InGaZnO4 (amorphous, low density, 5.53 g/cm³), O atom (neighbours Ga at 1.87 Å (which has 4 O), Zn at 2.01 Å (4 O), In at 2.14 Å (5 O), In at 2.43 Å (5 O)), defect-free, quenched sample 4, 1 eV broadening, energy scale calibrated to ZnO's measured peak by r2SCAN with a full core hole (remark: such values missed their lab check; a learned potential made the glass) → O K-edge absorption onset at a cross section of 0.25 Mb 532.34 eV, centre of gravity of the oxygen K-edge X-ray absorption spectrum over 528–548 eV 538.28 eV, oxygen K-edge absorption peak energy (1st of 2 peaks) 534.1 eV, photon energy of O K-edge absorption peak 2 of 2 535.5 eV